We ran a mean-field microkinetic model on optB88-vdW//rev-vdW-DF2 (worse than guessing on published processes) on thermal ALD of Rh on Rh(111) from [RhCl(CO)2]2, then N2H4 (doses: 10 Pa for 2 s then 100 Pa for 10 s, with 5 s purges) (remark: this model missed its lab check; the model has no sink for the precursor's carbon, so any that stays limits growth; no growth of Rh; that may be false, as this functional puts deposition too far uphill) and found that its net Rh growth per cycle at 100 °C is 0.00 atoms/nm².

We ran a mean-field microkinetic model on optB88-vdW//rev-vdW-DF2 (worse than guessing on published processes) on the Rh(CH2CHCH2)3/SiH3CH3 thermal ALD process for RhSi on Si-terminated RhSi(011) (MnP type, b < a < c setting) (doses: 10 Pa for 2 s then 100 Pa for 10 s, with 5 s purges) (remark: this model missed its lab check; growth from the precursor alone may be false; the precursor already loosens a ligand as it lands; the model has no sink for the precursor's carbon, so any that stays limits growth; no growth of RhSi, with solid C favoured; that may be false, as this functional puts deposition too far uphill) and found that its net Rh growth per cycle at 100 °C is 0.00 atoms/nm² and its net Si growth per cycle at 100 °C is 0.00 atoms/nm².